With DFT (r2SCAN), we obtain for Pd3Au3Ga2 (P-62m) a lattice parameter along the a axis of 6.994 Å and a cell parameter along the c axis of 2.992 Å. With DFT (r2SCAN), we obtain for a (010) slab of Ca₂AgCu₂ (C2/c) (8.4 Å thick film) a work function φ of 3.10 eV. With PBEsol+DMFT, we obtain for a neutral Te-on-As antisite in CrAsTe (P213) (24-atom cell) a long-time d-shell moment in the paramagnet (maximum over sites) of 3.401 μ_B and a highest instantaneous on-site magnetic moment of the d electrons of 3.609 μ_B. With hybrid DFT (HSE06), we obtain for delta′-SrSiO3 (P21/c) a theoretical largest E_g near the Fermi energy of 6.487 eV and a theoretical HOMO-LUMO gap of 6.487 eV.